Simulation summary

With transition-state theory on RPBE with r2SCAN+rVV10's prefactor, we obtain for a single Mn adatom at a B step (with a triangular microfacet) of Au(111) (remark: the same calculation in r2SCAN+rVV10 missed its lab check on barriers; the adatom is metastable, as it's lower once it enters or rearranges the surface; only a scale, as the barrier is under 3 kT) a terrace hopping rate per path at 250 °C of 2.4e+11 s⁻¹ and a terrace hopping rate per path at 400 °C of 3.9e+11 s⁻¹.

With rev-vdW-DF2, we obtain for breakdown of RhCl(PF3)2* into RhCl(PF3)* and PF3* on an Rh(211) surface carrying a preadsorbed Si layer of 4.5 atoms per nm² (supercell area of 1.78 nm²) (remark: this method missed its lab check on clean surfaces' barriers; a bond is so stretched that an adsorbate may be little more than its pieces; it may split as it lands; no saddle, as the path falls straight to the products; further bonds break past the saddle) an E<sub>max</sub>(proposed path) − E(adsorbed reactant) of 0.00 eV.

Calculations on an O atom (bonded to H and C; donating an H bond to O) of intact adsorbed hexafluoroacetylacetone (enol) on clean anatase TiO<sub>2</sub>(101) surface (at a coverage of 0.86/nm²) with PBEsol ΔSCF on r2SCAN+rVV10 geometries (remark: not checked against measurements; at best metastable, as a reacted form is lower) yield a core-level O 1s binding-energy shift relative to O bonded to H and C in gaseous Hhfac of -2.14 eV.

Calculations on the removal of one surface atom as H2O(g) on tetragonal SrTiO<sub>3</sub>(001) with TiO<sub>2</sub> termination, initially bare, after uptake of 2.5 HBr/nm² (simulation cell with a 1.21 nm² cross-section parallel to the surface) with RPBE//r2SCAN+rVV10 (remark: not checked against measurements; a rebuilt layer, which a real surface needn't reach; an upper bound) yield an energy cost of removal at the easiest site found, with any ligands abstracted from the surface of 0.97 eV.

Calculations on Zr(CH3NCH2)(N(CH3)2)3 adsorbed on Al-terminated D023-ZrAl3(110) with optB88-vdW//rev-vdW-DF2 (remark: the same calculation in rev-vdW-DF2 missed its lab check) yield an E<sub>f</sub> (vs. Zr(s), CH<sub>4</sub>(g), NH<sub>3</sub>(g), H<sub>2</sub>(g)) of 2.87 eV.

With hybrid DFT (HSE06), we obtain for lithium-site platinum (Pt<sub>Li</sub>) in LiNbO3-type LiTaO<sub>3</sub> (remark: spin-orbit coupling matters here, and is left out; less sure for a partly filled d or f shell; the host's gap is unsure) a (3+/+) thermodynamic transition level above the valence band edge of 3.24 eV, a (3+/+) thermodynamic transition level below the conduction band edge of 2.18 eV, a (+/−) thermodynamic transition level above the valence band edge of 3.54 eV and a (+/−) thermodynamic transition level below the conduction band edge of 1.89 eV.

Calculations on an O atom (bonded to 3 In and 1 Zn; 3.50 Å from the defect) at interstitial H (charge -1; as a hydroxyl; nearest metals In at 2.6 Å, In at 2.6 Å, In at 2.8 Å, In at 2.9 Å and Zn at 2.9 Å) in amorphous In-Ga-Zn oxide (In:Ga:Zn = 10:1:1) with LAK on r2SCAN geometries (remark: such values missed their lab check; a learned potential made the glass; metals trap two of the electrons, and in HSE06 such forms are almost never as stable as charge +1; includes a lasting rearrangement of the glass) yield a nuclear quadrupole coupling constant C_Q of ¹⁷O of 3.74 MHz.

With rev-vdW-DF2, we obtain for an ordered monolayer of the carboxylic acid C19H38O2 (R-COOH → RCOO* + ½ H2, R = octadecyl) on bare Nb(110) surface (surface density 4.34 molecules per nm², 1 in each cell) (remark: not checked against measurements) a work function of the surface without the monolayer of 4.68 eV.

With r2SCAN+rVV10//rev-vdW-DF2, we obtain for loss of one Cl atom from adsorbed SiClI<sub>2</sub> to the surface, forming SiI<sub>2</sub>* and Cl*, on Si-terminated Mo<sub>5</sub>Si<sub>3</sub>(110) (remark: not checked against measurements) a ΔE<sub>rxn</sub> (species adsorbed separately) of -0.90 eV.

Calculations on O interstitial near the amorphous Al<sub>2</sub>O<sub>3</sub>/amorphous InGaZnO<sub>4</sub> interface (4.4 Å inside a-InGaZnO<sub>4</sub> from interface 1, coordinated by 2 O (q = +2) or by 2 Ga and 1 Zn (q = -2)) with hybrid DFT (HSE06) (remark: one site in one model; the defect moves or rebonds away from this site; not converged with the cell's size; its depth differs with its charge; this method missed its lab check) yield an effective Hubbard correlation energy U of the defect at charge 0 of 1.16 eV.

Calculations on a wurtzite Al<sub>0.67</sub>Sc<sub>0.33</sub>N (0001) film on a Mo(110) bottom contact and under an Al(111) top contact, electrodes shorted (8 cation planes thick, ordered alloy with zigzag chains of the rarer cation, bcc Mo and fcc Al strained to fit the film, abrupt single-domain model, polarized away from the top interface, planes counted from the interface that the polarization points away from) with r2SCAN+rVV10 (remark: not checked against measurements; an electrode reconstructed) yield an average Bader charge of the cations in cation plane 1 of 2.22 e, an average Bader charge of the cations in cation plane 2 of 2.23 e, an average Bader charge of the cations in cation plane 3 of 2.22 e, an average Bader charge of the cations in cation plane 4 of 2.22 e, an average Bader charge of the cations in cation plane 5 of 2.23 e and an average Bader charge of the cations in cation plane 6 of 2.22 e.

Calculations on an O vacancy with one H 2.4 Å away (charge 0; as H on metal; the missing O was bonded to 2 In and 2 Zn; the metals nearest to the vacant site are In at 1.8 Å, In at 2.0 Å, In at 2.5 Å, Zn at 2.5 Å and Zn at 2.8 Å) in non-crystalline In–Ga–Zn oxide with [In]:[Ga]:[Zn] = 5:1:6 with HSE06 on r2SCAN geometries (remark: not checked against measurements; a learned potential made the glass; it may ionize in a larger cell; this form is never the stable one in HSE06) yield a standard deviation σ of the entire In, Ga and H hyperfine pattern in ESR of 305.6 mT, a residual In, Ga and H hyperfine-induced ESR width without the dominant nucleus (SD of the full spectrum about its centre) of 86.2 mT and an effective fraction of the ~160-atom cell over which the spin is delocalised (participation ratio) of 0.058.